tetragonal Cu₂O₃Ti [P4/mmm], (101)-oriented surface / r2SCAN (remark: may be polar) / surface energy: 0.67 J/m²
orthorhombic Ba₆Hf₅O₁₈Ti [Amm2], (100)-oriented surface / r2SCAN / surface energy: 1.16 J/m²
orthorhombic OSnTi₈ [C222₁], (010)-oriented surface / PBEsol / surface energy: 1.86 J/m²
tetragonal B₃Co₂Fe₃ [I-42m], (213)-oriented surface / r2SCAN / surface energy: 2.33 J/m²
orthorhombic Ac₂Au [Pnma], (210)-oriented surface / r2SCAN / surface energy: 0.72 J/m²
hexagonal AcGe₃ [P6₃/mmc], (10-11)-oriented surface / r2SCAN / surface energy: 0.54 J/m²
trigonal AsGa₄Sb₃ [P3m1], (01-11)-oriented surface / r2SCAN+rVV10 / surface energy: 0.76 J/m²
tetragonal AgCu₂NbTe₄ [P-42m], (001)-oriented surface / r2SCAN+rVV10 (remark: may be polar) / surface energy: 0.61 J/m²
monoclinic Ag₃Hg₂Sc [C2/m], (001)-oriented surface / r2SCAN / surface energy: 0.86 J/m²
MgSc8In22TcS48 [R3], (0001) surface / r2SCAN / surface energy: 0.27 J/m²
trigonal CsNO₃ [P3₁], (10-12)-oriented surface / r2SCAN+rVV10 / surface energy: 0.30 J/m²
tetragonal As₂GaPd₇ [I4/mmm], (103)-oriented surface / r2SCAN / surface energy: 1.13 J/m²
tetragonal InO₆PaRa₂ [P4/mmm], (100)-oriented surface / r2SCAN / surface energy: 0.98 J/m²
Na2GaAlTe4 [I-42m], (100) surface / r2SCAN+rVV10 / surface energy: 0.27 J/m²
rhombohedral As₂HfMg [R-3m], (10-14)-oriented surface / r2SCAN / surface energy: 0.61 J/m²
Mg2PtGa [P63/mmc], (10-11) surface / r2SCAN / surface energy: 1.22 J/m²